Calculated properties

[DD-PBE0 on HSE06 geometries] alpha-Al2O3 [R-3c], Ca on Al's site next to Hf on Al's site, charge +1, spin 1/2, about C1 symmetry: sum of Al atomic spin populations = -0.02 electrons, sum of Ca atomic spin populations = 0.01 electrons, sum of Hf atomic spin populations = 0.00 electrons, sum of O atomic spin populations = 1.00 electrons
[HSE06] 2H-AlN, Co replacing Al (Co_Al), spin-3/2 defect with charge -1 in a roughly C_3v configuration: sum of Al atomic spin populations = 0.07 electrons, sum of Co atomic spin populations = 2.65 electrons, sum of N atomic spin populations = 0.28 electrons